[r2SCAN] Zr3InN2 [P6_3/mmc], point defect B_N, 1-in-12 replacement: cell length a = 3.294 Å, lattice constant c = 20.20 Å, average distance from the dopant site to its 6 nearest neighbors = 2.333 Å, ΔV_atom/V_atom = 1.325 %
[r2SCAN] ilmenite cadmium metastannate [R-3], point defect Sc_Sn, 1-in-8 replacement: cell length a = 5.481 Å, lattice constant c = 14.96 Å, average distance from the dopant site to its 6 nearest neighbors = 2.125 Å, ΔV_atom/V_atom = -0.221 %
[r2SCAN] AlB2-type HfB2 [P6/mmm], Cu substituting for Hf, 1 in 8: cell length a = 3.119 Å, lattice constant c = 3.483 Å, average distance from the dopant site to its 12 nearest neighbors = 2.521 Å, ΔV_atom/V_atom = -0.734 %
[r2SCAN] Cu2ZnSnSe4 [I-42m], Ge substituting for Se, 6.25% Ge: cell length a = 5.673 Å, lattice constant c = 11.48 Å, average distance from the dopant site to its 4 nearest neighbors = 2.457 Å, ΔV_atom/V_atom = -0.056 %
[r2SCAN] IrSbAs [P2_1/c]: cell length a = 6.383 Å, lattice parameter b = 6.344 Å, lattice constant c = 6.441 Å, crystallographic density Dx = 10.81 g/cc, average distance from each atom to its closest neighbor = 2.526 Å, angle β between the conventional lattice vectors a and c = 113.6 deg; vs measured: density = 11.04 g/cm³ (arsenopyrite, 298 K)
[r2SCAN] In3Al2N3P2 [Cm]: cell length a = 18.58 Å, lattice parameter b = 3.610 Å, lattice constant c = 5.135 Å
[r2SCAN] InGaAlP3 [Pm], point defect Pb_Ga (site 1 of 2), 1-in-4 replacement: cell length a = 6.984 Å, lattice parameter b = 4.004 Å, lattice constant c = 9.806 Å, average distance from the dopant site to its 4 nearest neighbors = 2.677 Å, ΔV_atom/V_atom = 3.575 %
[r2SCAN] D022 HfGa3 [I4/mmm], Sn substituting for Ga (site 2 of 2), 1 in 27: cell length a = 3.870 Å, lattice constant c = 9.069 Å, average distance from the dopant site to its 12 nearest neighbors = 2.970 Å, ΔV_atom/V_atom = 1.169 %
[r2SCAN] In4Ga4P3As5 [Pm], Si substituting for As (site 3 of 5), 1 in 10: cell length a = 9.789 Å, lattice parameter b = 4.034 Å, lattice constant c = 9.885 Å, average distance from the dopant site to its 4 nearest neighbors = 2.544 Å, ΔV_atom/V_atom = -0.351 %
[r2SCAN] PdNiGe [P4/nmm]: cell length a = 3.611 Å, lattice constant c = 6.210 Å; vs measured: a = 3.595, c = 6.272 Å (PbFCl type, X-ray diffraction)
[r2SCAN] Mg2ZnSb2 [P3m1]: cell length a = 4.436 Å, lattice constant c = 7.252 Å
[r2SCAN+D3(BJ)] ZrSeTe [P2_1/m], point defect Br_Te, x_Br = 6.25%: cell length a = 6.583 Å, lattice parameter b = 3.884 Å, lattice constant c = 6.712 Å, average distance from the dopant site to its 3 nearest neighbors = 2.877 Å, ΔV_atom/V_atom = -0.599 %
[HSE06] Cs4RuO4 [C2/m]: cell length a = 10.53 Å, lattice parameter b = 6.691 Å, lattice constant c = 6.821 Å, crystallographic density Dx = 5.119 g/cc, average distance from each atom to its closest neighbor = 2.347 Å, angle β between the conventional lattice vectors a and c = 109.9 deg
[r2SCAN] ditantalum pentoxide [Pmmn], point defect Si_O (site 1 of 3), x_Si = 10%: cell length a = 3.768 Å, lattice parameter b = 14.64 Å, lattice constant c = 3.852 Å, average distance from the dopant site to its 2 nearest neighbors = 2.609 Å, ΔV_atom/V_atom = 9.903 %
[PBEsol] Sr2GdNbO6 [P2_1/c]: cell length a = 5.789 Å, lattice parameter b = 5.906 Å, lattice constant c = 10.05 Å, angle β between the conventional lattice vectors a and c = 124.9 deg
[r2SCAN] PtNiAl2 [I-4m2], Fe substituting for Pt, 1 in 9: cell length a = 3.613 Å, lattice constant c = 8.052 Å, average distance from the dopant site to its 12 nearest neighbors = 2.622 Å, ΔV_atom/V_atom = -0.506 %
[r2SCAN] orthorhombic beryllium silicon nitride [Pna2_1]: cell length a = 4.973 Å, lattice parameter b = 5.746 Å, lattice constant c = 4.676 Å; vs measured: a = 2.869, c = 4.668 Å (mean value; basic cell, superstructure ignored, on the paper's own axes)
[r2SCAN] Sc6IrAg5 [Immm]: cell length a = 4.766 Å, lattice parameter b = 6.789 Å, lattice constant c = 14.32 Å
[r2SCAN] CaYRh4Ge4 [Cmmm], point defect Ir_Rh, 1-in-12 replacement: cell length a = 5.840 Å, lattice parameter b = 5.841 Å, lattice constant c = 10.33 Å, average distance from the dopant site to its 4 nearest neighbors = 2.447 Å, ΔV_atom/V_atom = 0.053 %
[r2SCAN] Cu2Te2O5Cl2 [P-4], point defect S_Cl, x_S = 12.5% (remark: not the ground state): cell length a = 7.707 Å, lattice constant c = 6.271 Å, mean dopant–nearest-neighbour distance = 2.146 Å, ΔV_atom/V_atom = -0.482 %
[r2SCAN+rVV10] SnZnSeTe [Cm]: cell length a = 12.10 Å, lattice parameter b = 4.196 Å, lattice constant c = 4.441 Å
[r2SCAN] Zr2PtPd5 [Pbam]: cell length a = 5.673 Å, lattice parameter b = 11.35 Å, lattice constant c = 3.992 Å
[r2SCAN] ordered Mg2In2.5Ga0.5 [P-1]: cell length a = 5.386 Å, lattice parameter b = 6.377 Å, lattice constant c = 7.134 Å, crystallographic density Dx = 5.448 g/cc, average distance from each atom to its closest neighbor = 3.092 Å, separation of the closest pair of atoms = 3.074 Å
[r2SCAN] Ni2AuSn4 [R-3m], Mo substituting for Au, 1 in 4: cell length a = 4.235 Å, lattice constant c = 26.60 Å, average distance from the dopant site to its 8 nearest neighbors = 2.748 Å, ΔV_atom/V_atom = -0.124 %